formula	space group	system	method	nearest-neighbour distance d_NN of Ru (neighbour: Sb), charge +1 [Å]	Δr(Ru) from the lattice site, q = +1 [Å]	nearest-neighbour distance d_NN of Ru (neighbour: Sb), charge 0 [Å]	Δr(Ru) from the lattice site, q = 0 [Å]
zinc-blende InSb	F-43m	Ru on In's site	r2SCAN+rVV10	2.57	0.09	2.56	0.02